DFT results

We ran hybrid DFT (HSE06) on hexagonal BaBr₂ and found that its calculated energy gap is 5.01 eV.
When a neutral tellurium antisite on the gallium site (Te_Ga) in AgGaTe₂ [R3m] (28-atom cell) is calculated with DFT (r2SCAN), the mean radial displacement of the defect's first coordination shell (positive outward) is 0.315 Å and the displacement d_max of the most displaced host atom is 0.621 Å.
We ran r²SCAN+rVV10 on phosphorus at the oxygen position (P_O) in alpha-TeO₂ (3.12% P) and found that its total spin moment per cell is 1 Bohr magnetons and its maximum local spin moment is 0.471 Bohr magnetons.
We ran PET-OMAD-S+D3(BJ) (machine-learned potential) on MgCaO2 [Pmmn] and found that its atomic volume is 11.2 Å³ per atom.